- fully strained (unrelaxed in-plane) epitaxial Os layer on Ag(111): RPBE (remark: the same calculation in r2SCAN+rVV10 missed its lab check on wetting) energy cost per film atom of growing monolayer 1 from strain-free bulk metal (negative when wetting is favoured) 2.52 eV, incremental formation energy per atom of layer 2 vs. unstrained bulk metal -0.24 eV, incremental formation energy per atom of layer 3 vs. unstrained bulk metal 0.25 eV, first-monolayer wetting energy per unit area relative to the bulk metal (negative = wetting) 5.25 J/m2, binding energy per atom of the first monolayer relative to free atoms (positive = bound) 5.08 eV, energy per film atom to move the first monolayer from on top of the substrate to just below its top layer -0.49 eV